DFT results

- O7Zn3Zr2 [Cmc2_1]: HSE06 calculated smallest direct gap 4.50 eV, crystallographic density D_x 5.92 g/cm3, formation energy with respect to competing phases 120 meV/atom
- Bi2FeNaO6 [R3], (01-12)-oriented surface: r2SCAN+U (remark: may be polar) E_surf 0.78 J m-2
- zirconium carbosulfide MAX phase, wavelength: 633, thickness: 10: PBEsol CIE 1976 colour parameter b* 6, chroma C* 6, solar absorptance of a flat surface 46 %, daylight transmittance at a film thickness of 10 nm 36 %, spectral width of the hyperbolic region 0.00 eV, reflectance difference between polarizations at 633 nm 9 points
- P3Ti5 [Pnma], (010)-oriented surface: r2SCAN E_surf 1.67 J m-2
- HgSb2 [P-3m1]: the Boltzmann equation for a metal (on r2SCAN's electron-phonon coupling, with PBEsol's spin-orbit correction) electronic mean free path ℓ at T = 300 K from r²SCAN, with any spin–orbit coupling correction included 5.9 nm, intrinsic (phonon-limited) resistivity ρ at 300 K 38.69 μΩ·cm, ρ(300 K) for 8 nm × 8 nm wire (r2SCAN, SOC-corrected where applicable) 55.2 μΩ·cm, r2SCAN Drude scattering time τ of electrons at 300 K, including any SOC correction 5.5 fs, resistivity anisotropy ρ_max/ρ_min (r2SCAN, with any spin-orbit correction) 1.34, minimum over directions of the phonon-limited resistivity ρ at 300 K (r2SCAN, with SOC correction if any) 32.09 μΩ·cm
- C4Ho3Ru [C2/m]: r2SCAN crystallographic density D_x 9.85 g/cm3, formation energy with respect to competing phases 34 meV/atom, total DOS at the Fermi energy 0.33 per eV per atom
- B2BeC2 [Pmmn]: HSE06 calculated smallest direct gap 1.66 eV, crystallographic density D_x 2.35 g/cm3, formation energy with respect to competing phases 30 meV/atom
- GaO3Si [P4_32_12]: MPB, on r2SCAN with the gap of HSE06 short-wavelength limit of anomalous group-velocity dispersion in a waveguide 763 nm
- Al2GaInO6 [C2/c], (100)-oriented surface: r2SCAN E_surf 0.62 J m-2
- Ga2Mn [P4/mmm]: r2SCAN G 47 GPa, Young's modulus (Y) 116 GPa
- HfN2Y2 [R-3m]: PBEsol magnetization M 0.00 μ_B/atom
- Ba6Pt2Rh [Pnnm]: r2SCAN twice the first moment of the Eliashberg function α²F(ω) in r2SCAN 10 meV², logarithmic average phonon frequency ω_log 6.1 meV